Simulation summary

formula; symmetry; system; method; remark; result
Hf15Re9Ir8; F-43m; -; r²SCAN; -; "density 17.87 g/cm^3; ΔE vs. competing phases 69 meV per atom; cohesive energy (E_coh) 7.60 eV per atom; total DOS at the Fermi energy 0.33 per eV per atom"
ZnP2O6N2H6; #147; (01-11) slab; r²SCAN+D4; -; ionization potential (IP) 7.17 eV
CsMg3PTe2; #131; -; r²SCAN; -; magnetic moment per atom 0.00 μB per atom
Sr7Ta2O12; #155; -; r²SCAN; -; volume per atom 15.6 Å3/atom
HfTa2Fe2CuInSb2; #44; (010) slab, spin-unpolarized; r²SCAN; -; γ_surf 2.04 J/m2
NaCuTe; #198; -; r²SCAN+rVV10; -; magnetic moment per atom 0.00 μB per atom
La7Ti8Sb8AsO48; #143; -; HSE; -; enthalpy of formation -2.59 eV per atom
Ag5Nb4O12; C2/m; -; r²SCAN; -; enthalpy of formation -1.92 eV per atom
YbSnCl4; #10; -; r²SCAN; -; electronic contribution to the dielectric constant from r2SCAN 4.90
Zr4Ru7As6; Im-3m; (211) surface; r²SCAN; -; work function Φ 4.04 eV
Cs2Cu2TiGeS6; C2; -; r²SCAN+rVV10; -; volume per atom 25.7 Å3/atom
TiSnF8; #65; -; r²SCAN+rVV10; -; bulk modulus B 63 GPa
Ti4V20W11Ag5; #123; -; GGA-PBEsol; -; "shear elastic modulus 41 GPa; Young's modulus E 115 GPa"
BaHfSi3O9; P-6c2; -; r²SCAN; with most of the surface rearranged; formation energy ΔEf for a 5 nm crystallite -3.149 eV per atom
Mg2ZnBeTe4; #82; (102) slab; r²SCAN; -; γ_surf 0.36 J/m2
Hf10TlGa3C6Bi; #156; -; r²SCAN; -; magnetic moment per atom 0.00 μB per atom
FeCo4Ni5; #65; -; r²SCAN; -; bulk modulus B 212 GPa
AlTe3; #164; -; r²SCAN+D4; -; magnetic moment per atom 0.00 μB per atom
Li7CuGa8Te16; #81; H at an interstitial site; r²SCAN, against HSE06's band edges; -; "donor energy level below the bottom of the conduction band 1.03 eV; acceptor ionisation energy (EA − EV) 1.09 eV; deepest defect energy level (above the VBM or below the CBM, whichever is closer) 1.03 eV; formation energy of H_i⁺ at the VBM 0.79 eV"
Cu11Au7Si2; #8; (001) slab; r²SCAN; -; γ_surf 1.15 J/m2
Hf7B10N2; #187; (10-15) slab; GGA-PBEsol; -; γ_surf 3.13 J/m2
Al(IO3)3; P63; -; r²SCAN; -; volume per atom 14.2 Å3/atom
KGdO2; R-3m; -; r²SCAN+rVV10; -; "largest atomic magnetic moment 6.86 μ_B; μ_0M_s 0.00 T; magnetic energy difference ΔE = E_other − EFM (lowest-energy other order) -4 meV per magnetic atom"
Zr3SnO8; #206; -; GGA-PBEsol; -; volume per atom 11.3 Å3/atom